DFT results

crystal & system & functional & remark & result \\
\hline
a shorted capacitor of wurtzite ZnO (0001) between O-ended IrO2(101) electrodes & 8 cation planes thick, rutile IrO2 strained to fit the film, abrupt single-domain model & r2SCAN+rVV10 & not checked against measurements; a band edge is near the Fermi level in r2SCAN+rVV10, so carriers may spill into the film & polarization along the film normal for the mid-film geometry at zero electric field, with respect to the layered hexagonal structure 82.4 μC/cm² \\
short-circuited TaN(111)/Al$_{0.86}$Sc$_{0.14}$N(0001)/TaN(111) capacitor with a wurtzite film and N-terminated electrodes & 8 cation planes thick, ordered alloy with zigzag chains of the rarer cation, rock-salt TaN strained to fit the film, abrupt single-domain model & r2SCAN+rVV10 & not checked against measurements; an electrode reconstructed & polarization along the film normal for the mid-film geometry at zero electric field, with respect to the layered hexagonal structure 122.7 μC/cm²; electric displacement field at the center of the film 122.6 μC/cm²; through-thickness strain in the middle of the film relative to bulk strained to the same in-plane lattice -0.2 % \\
short-circuited Au(001)/PbTiO$_{3}$(001)/Au(001) capacitor with a tetragonal P4mm film & 17 cation planes thick, ending in PbO, fcc Au strained to fit the film, abrupt single-domain model & r2SCAN+rVV10 & not checked against measurements; the electrode is strained by up to 5.7% & zero-field out-of-plane polarisation of the structure at the centre of the film 68.2 μC/cm²; electric displacement field at the center of the film 66.1 μC/cm²; through-thickness strain in the middle of the film relative to bulk strained to the same in-plane lattice -2.8 % \\
ferroelectric Pca2_1 Hf$_{0.5}$Zr$_{0.5}$O$_{2}$(001) film sandwiched between O-terminated IrO$_{2}$(100) electrodes under short-circuit conditions & 8 cation planes thick, ordered alloy, rutile IrO2 strained to fit the film, abrupt single-domain model, polarization counted from cubic fluorite, with 1 O removed for each outermost cation at its top interface, polarized away from the top interface & r2SCAN+rVV10 & not checked against measurements; an electrode reconstructed & zero-field surface-normal polarization of the local structure at mid-thickness (cubic fluorite taken as P = 0) 45.5 μC/cm²; electric displacement field at the center of the film 43.2 μC/cm²; through-thickness strain in the middle of the film relative to bulk strained to the same in-plane lattice 0.3 % \\
a shorted capacitor of wurtzite Al0.67Sc0.33N (0001) between Ti-ended TiN(111) electrodes & 8 cation planes thick, ordered alloy with zigzag chains of the rarer cation, rock-salt TiN strained to fit the film, abrupt single-domain model, with Al in place of all the outermost cations at its top interface, polarized away from the top interface & r2SCAN+rVV10 & not checked against measurements; the electrode is strained by up to 5.6% & polarization along the film normal for the mid-film geometry at zero electric field, with respect to the layered hexagonal structure 113.8 μC/cm²; electric displacement field at the center of the film 116.9 μC/cm²; through-thickness strain in the middle of the film relative to bulk strained to the same in-plane lattice 0.8 % \\
zero-bias MIM junction of FE ZrO$_{2}$(001) (Pca2_1) with Mo(110) on both sides & 8 cation planes thick, bcc Mo strained to fit the film, abrupt single-domain model, polarization counted from cubic fluorite, with 1/2 H added for each outermost cation at its top interface, polarized toward the top interface & r2SCAN+rVV10 & not checked against measurements & zero-field surface-normal polarization of the local structure at mid-thickness (cubic fluorite taken as P = 0) 52.7 μC/cm²; electric displacement field at the center of the film 52.4 μC/cm²; through-thickness strain in the middle of the film relative to bulk strained to the same in-plane lattice -0.1 %; mean out-of-plane polar cation–anion off-centring in the bulk material 0.29 Å \\
zero-bias MIM junction of FE Hf$_{0.5}$Zr$_{0.5}$O$_{2}$(001) (Pca2_1) with W(110) on both sides & 8 cation planes thick, ordered alloy, bcc W strained to fit the film, abrupt single-domain model, polarization counted from cubic fluorite, with Nb in place of the metal of the electrode's first plane at its top interface, polarized away from the top interface & r2SCAN+rVV10 & not checked against measurements & zero-field surface-normal polarization of the local structure at mid-thickness (cubic fluorite taken as P = 0) 62.3 μC/cm²; electric displacement field at the center of the film 64.6 μC/cm²; through-thickness strain in the middle of the film relative to bulk strained to the same in-plane lattice -0.4 %; mean out-of-plane polar cation–anion off-centring in the bulk material 0.29 Å \\
ferroelectric Pca2_1 Hf$_{0.5}$Zr$_{0.5}$O$_{2}$(001) film sandwiched between Ti-terminated TiN(111) electrodes under short-circuit conditions & 8 cation planes thick, ordered alloy, rock-salt TiN strained to fit the film, abrupt single-domain model, polarization counted from cubic fluorite, with Ta in place of the metal of the electrode's first plane at its top interface, polarized away from the top interface & r2SCAN+rVV10 & not checked against measurements; the film became distorted at an interface & zero-field surface-normal polarization of the local structure at mid-thickness (cubic fluorite taken as P = 0) 48.8 μC/cm²; electric displacement field at the center of the film 47.2 μC/cm²; through-thickness strain in the middle of the film relative to bulk strained to the same in-plane lattice 0.2 %; mean out-of-plane polar cation–anion off-centring in the bulk material 0.29 Å \\
a shorted capacitor of wurtzite GaN (0001) between N-ended VN(111) electrodes & 8 cation planes thick, rock-salt VN strained to fit the film, abrupt single-domain model & r2SCAN+rVV10 & not checked against measurements; an electrode reconstructed & polarization along the film normal for the mid-film geometry at zero electric field, with respect to the layered hexagonal structure 134.5 μC/cm²; through-thickness strain in the middle of the film relative to bulk strained to the same in-plane lattice -0.1 % \\
short-circuited Ni(001)/Hf$_{0.5}$Zr$_{0.5}$O$_{2}$(100)/Ni(001) capacitor with a tetragonal (P42/nmc) film & 8 cation planes thick, ordered alloy, clamped to the polar phase's lattice, pseudocubic indices, fourfold axis in the plane along the polar phase's long axis, fcc Ni strained to fit the film, abrupt single-domain model & r2SCAN+rVV10 & not checked against measurements & zero-field surface-normal polarization of the local structure at mid-thickness (cubic fluorite taken as P = 0) 0.1 μC/cm²; electric displacement field at the center of the film 0.0 μC/cm²; through-thickness strain in the middle of the film relative to bulk strained to the same in-plane lattice 0.1 % \\
Pca2_1 Hf$_{0.5}$Zr$_{0.5}$O$_{2}$(001) ferroelectric capacitor with TaC(110) top and bottom electrodes in short circuit & 8 cation planes thick, ordered alloy, rock-salt TaC strained to fit the film, abrupt single-domain model, polarization counted from cubic fluorite & r2SCAN+rVV10 & not checked against measurements & zero-field surface-normal polarization of the local structure at mid-thickness (cubic fluorite taken as P = 0) 42.2 μC/cm²; electric displacement field at the center of the film 39.1 μC/cm²; through-thickness strain in the middle of the film relative to bulk strained to the same in-plane lattice 0.4 %; mean out-of-plane polar cation–anion off-centring in the bulk material 0.29 Å \\
Pca2_1 Hf$_{0.5}$Zr$_{0.5}$O$_{2}$(001) ferroelectric capacitor with RuAl(110) top and bottom electrodes in short circuit & 10 cation planes thick, ordered alloy, CsCl-type RuAl strained to fit the film, abrupt single-domain model, polarization counted from cubic fluorite & r2SCAN+rVV10 & not checked against measurements & zero-field surface-normal polarization of the local structure at mid-thickness (cubic fluorite taken as P = 0) 54.7 μC/cm²; electric displacement field at the center of the film 54.8 μC/cm²; through-thickness strain in the middle of the film relative to bulk strained to the same in-plane lattice -0.1 %; mean out-of-plane polar cation–anion off-centring in the bulk material 0.29 Å \\